DFT results

formula  method  remark  result
isolated Cu adatom on Mo(110) with 25% Ni in the top layer  r2SCAN+rVV10  the program warned about an electronic state; the added element's arrangement is assumed  shortest distance to an Ni atom at the most stable adsorption site 2.33 angstrom; Δz from the clean surface's topmost atom, at the most stable binding site 1.60 angstrom; Bader charge at the preferred adsorption site -0.25 e; magnitude of the adatom's Hirshfeld magnetic moment (spin only) at the lowest-energy site 0.00 μ_B
isolated Ru adatom on Cu(100) with 25% Ni in the top layer  r2SCAN+rVV10  the added element's arrangement is assumed  shortest distance to an Ni atom at the most stable adsorption site 2.29 angstrom; Δz from the clean surface's topmost atom, at the most stable binding site 1.55 angstrom; Bader charge at the preferred adsorption site -0.01 e; magnitude of the adatom's Hirshfeld magnetic moment (spin only) at the lowest-energy site 2.34 μ_B
isolated Co(ads) on biaxially strained Ni(111) (ε = −1.5%, compressive)  RPBE  -  shortest distance to an Ni atom at the most stable adsorption site 2.29 angstrom; Δz from the clean surface's topmost atom, at the most stable binding site 1.77 angstrom; Bader charge at the preferred adsorption site 0.21 e; magnitude of the adatom's Hirshfeld magnetic moment (spin only) at the lowest-energy site 2.21 μ_B; energy in the hcp hollow less that in the fcc hollow -0.013 eV